Computed values

When Ca at the La position in Ni2La2GeAs (space group P-6m2) (site fraction 1/8) is calculated with r2SCAN meta-GGA, the substitutional energy is 0.80 eV.

When Pb substituting for Li (site 1 of 2) in Li2ZnGeSe4 (space group Pc) (1 in 8) is calculated with DFT (PBEsol), the substitutional energy is 2.43 eV.

We ran DFT (PBEsol) on Mo at the Hg position in stannite-type SnHgCu2Te4 (site fraction 1/4) and found that its substitutional energy is 2.08 eV.

When Ag at the Au position in AuPt3 (space group Cmmm) (site fraction 1/8) is calculated with DFT-LDA (remark: doubtful: it includes the strain energy of another functional's geometry), the substitutional energy is -0.24 eV.